Simulation summary

compound  space group  method  result
AsOBr  C2, No. 5  r2SCAN+D4  volumetric mass density 3.93 g/cm³; signed distance to the hull of all other phases (positive above) 1 meV atom⁻¹
Na4Ti3OsO12  Pc  GGA-PBEsol  volumetric mass density 4.68 g/cm³
Ag2TeBr6  C2/m, No. 12  r2SCAN+rVV10  volumetric mass density 5.17 g/cm³; signed distance to the hull of all other phases (positive above) 5 meV atom⁻¹; energy of cohesion 2.38 eV/atom
Be2Ga2Te5  C2, No. 5  r²SCAN  volumetric mass density 5.30 g/cm³; energy of cohesion 3.16 eV/atom